Simulation summary

HSE06@PBE run on α-cristobalite silica finished: calculated E_gap = 7.33 eV; vs observed: SiO2 (phase not stated): band gap = 9.0 eV (300 K)
PBEsol run on ThAu₂Al₂ in P4/nmm finished: mean density of states in a window of roughly ±0.4 eV centred on EF = 0.420 states/eV per atom
PBEsol run on Nb₂CSn MAX phase, As replacing Sn (As_Sn), 1-in-8 replacement finished: lattice parameter a = 3.235 Å, lattice constant c = 13.55 Å, average distance from the dopant site to its 12 nearest neighbors = 3.043 Å, change in average atomic volume = -1.207 %
LDA run on Na3LiO2 in Pn-3m finished: calculated E_gap = 2.62 eV
r2SCAN run on kesterite Cu₂ZnGeTe₄, neutral Ge on the Zn site (Ge_Zn), biaxial ε∥ = +0.8% on (001), 40 atoms/cell (remark: doubtful: the moment doesn't fit the electron count, so bands are partly filled on this k-mesh) finished: total spin moment per cell = 0.877 μB, maximum site-projected spin moment = 0.080 μB
PBEsol run on TiMo₅ in P2/m finished: minimum interatomic distance = 2.670 Å
PBEsol run on WTaSe₄ in P6̄m2, neutral Se on the Ta site (Se_Ta), 24-atom host supercell finished: mean density of states in a window of roughly ±0.4 eV centred on EF = 0.221 states/eV per atom
r2SCAN run on InGa₃SbP₃ in R3m finished: me* = 0.10 m_0
PBE run on NbV in Pm3̄m finished: mean atomic volume = 15.9 Å³/atom
PBEsol run on titanium dioxide(B) in C2/m, (1 0 0) surface plane, 5.8 Å thick film finished: electron affinity χ = 4.62 eV; vs observed: TiO2 (phase not stated): electron affinity = 4.2 eV (approximate, solar cell photoanode)
vdW-DF2 run on 2H-tungsten ditelluride, nanosheet, layer count 3 (remark: doubtful) finished: hole effective mass (harmonic mean over directions) = 1.444 m_0
HSE06@PBE run on wurtzite cadmium telluride, (101̄0) surface plane, 4.0 Å thick film finished: electron affinity χ = 3.25 eV; vs observed: CdTe (cubic, F-43m): electron affinity = 4.28 eV